Relaxed structures from a DFT study of N on O's site next to Sr on La's site in LaAlO3 (R-3c)

They can include metastable forms, forms that only their symmetry keeps from distorting, and reference structures, such as a clean host or a free molecule. Many lattices were held, and may come from another functional. Learned potentials proposed many of the starting structures, and made any amorphous part.

A supercell with the defect (32 Al, 31 La, 1 N, 95 O and 1 Sr atoms, charge +2), relaxed in r2SCAN:
160
Lattice="0 0 -13.1112 0 -12.3987 4.3704 -10.7376 6.1994 4.3704" pbc="T T T"
O -1.208 -2.112 -9.994
O -2.751 -0.032 -9.903
O -0.136 -4.636 -9.846
O -3.951 -2.522 -9.792
Al -5.385 -3.107 -8.725
Al -8.058 1.559 -8.739
O -1.36 -8.619 -7.684
O -2.535 -6.196 -7.654
O -1.452 -3.709 -7.715
O -6.773 0.635 -7.686
O -4.079 0.872 -7.675
Sr -2.76 -10.78 -7.623
O -4.095 -8.405 -7.646
La 0.001 -6.204 -7.634
O -4.133 -4.032 -7.625
O -5.202 -1.559 -7.644
La -2.694 -1.534 -7.622
O -1.413 0.657 -7.644
O -7.897 3.088 -7.634
O -9.522 5.218 -7.557
Al -2.688 -4.651 -6.566
Al -8.023 -4.641 -6.562
Al -5.37 -0.005 -6.573
Al -0.004 -0.002 -6.544
Al -8.039 4.638 -6.532
La -7.938 -7.801 -5.495
O -5.49 -7.757 -5.462
La -2.682 -7.776 -5.479
O -0.167 -7.742 -5.46
O -9.212 -5.596 -5.472
O -6.585 -5.29 -5.503
O -1.248 -5.27 -5.486
La -5.36 -3.091 -5.491
O -2.821 -3.092 -5.485
La -0.007 -3.102 -5.501
O -6.646 -0.904 -5.485
O -1.271 -0.9 -5.463
O -9.347 -0.673 -5.467
O -3.953 -0.641 -5.465
La -8.047 1.548 -5.459
O -5.532 1.552 -5.486
O -1.244 -10.188 -5.445
O -3.983 -9.967 -5.442
O -3.915 -5.564 -5.435
O -8.198 -3.109 -5.433
La -10.716 -2.994 -5.445
O -9.279 3.725 -5.42
Al -2.674 -10.848 -4.4
Al -5.364 -6.203 -4.379
Al -2.683 -1.553 -4.385
Al -8.049 -1.534 -4.373
Al -10.727 3.11 -4.389
Al -10.31 -6.041 -4.221
La -5.352 -9.307 -3.274
O -2.546 -9.295 -3.287
La -0.006 -9.29 -3.277
O -4.113 -7.087 -3.258
O -6.818 -6.841 -3.305
O -1.419 -6.839 -3.277
O -5.266 -4.65 -3.29
La -2.713 -4.7 -3.32
O -1.409 -2.476 -3.278
O -6.768 -2.413 -3.27
O -4.116 -2.235 -3.313
O -7.898 0.034 -3.319
La -5.398 0.009 -3.3
O -2.538 -0.016 -3.272
O -4.122 2.187 -3.319
O -6.797 2.482 -3.267
O -10.617 4.661 -3.298
O -10.461 -4.611 -3.231
La -7.911 -4.567 -3.223
O -9.436 -2.162 -3.245
O -9.498 2.207 -3.246
Al -0.019 -3.23 -2.281
Al -2.688 -7.757 -2.185
Al -10.726 -3.079 -2.17
Al -5.39 -3.117 -2.197
Al -8.064 1.55 -2.185
Al -2.772 1.56 -2.218
La -2.905 -1.685 -1.21
O -0.137 -10.86 -1.074
La -2.692 -10.843 -1.109
O -3.949 -8.661 -1.102
O -6.619 -8.379 -1.094
O -1.268 -8.42 -1.089
O -8.196 -6.188 -1.09
La -5.352 -6.209 -1.081
O -2.813 -6.216 -1.074
La -0.01 -6.243 -1.097
O -6.653 -3.989 -1.097
O -1.275 -3.988 -1.128
O -4.001 -3.838 -1.108
O -5.486 -1.577 -1.087
La -8.051 -1.537 -1.08
O -9.312 0.611 -1.111
O -3.992 0.647 -1.135
O -6.652 0.882 -1.106
La -5.367 3.095 -1.089
La -10.703 -6.149 -0.974
O -9.313 -3.716 -1.044
O -8.239 3.082 -1.036
O -0.492 -1.242 -0.873
N -1.337 -0.184 -0.182
Al -5.371 -9.289 -0.01
Al -0.001 -9.308 0.019
Al -2.679 -4.655 -0.007
Al -8.048 -4.645 0.016
Al -10.729 -0.015 -0.017
Al -5.35 0.008 0
La -0.011 -12.375 1.029
O -2.499 -2.997 1.029
O -1.411 -9.984 1.129
La -2.685 -7.756 1.095
La -8.042 -7.749 1.099
O -5.194 -7.735 1.082
O -6.767 -5.55 1.081
O -1.398 -5.507 1.086
O -9.468 -5.314 1.1
O -4.072 -5.262 1.129
O -7.891 -3.121 1.131
La -5.416 -3.119 1.107
O -9.468 -0.935 1.085
O -4.082 -0.914 1.115
O -6.778 -0.67 1.079
O -10.542 1.512 1.062
La -8.002 1.519 1.063
O -5.304 1.548 1.091
O -6.797 3.77 1.106
O -9.527 4.074 1.204
Al -5.372 -6.201 2.19
Al -0.002 -6.196 2.18
Al -8.053 -1.55 2.191
Al -5.355 3.087 2.175
Al -2.817 -1.637 2.27
O -2.856 -9.273 3.221
O -8.228 0.044 3.242
O -1.281 -11.444 3.283
O -6.653 -7.128 3.252
O -1.292 -7.072 3.256
O -9.343 -6.869 3.289
O -3.969 -6.839 3.296
La -8.057 -4.651 3.289
O -5.554 -4.655 3.288
La -2.688 -4.719 3.304
O -9.315 -2.442 3.306
O -6.624 -2.159 3.285
La -5.376 0.036 3.269
O -6.676 2.229 3.269
O -9.401 2.559 3.324
Al -2.685 -7.772 4.37
Al -8.06 -7.741 4.378
O -7.89 -6.181 5.432
La -5.361 -6.208 5.456
O -9.482 -4.007 5.497
O -6.81 -3.711 5.458
O -10.616 -1.549 5.467
La -8.05 -1.541 5.457
O -9.456 0.882 5.459
La -10.729 3.003 5.489
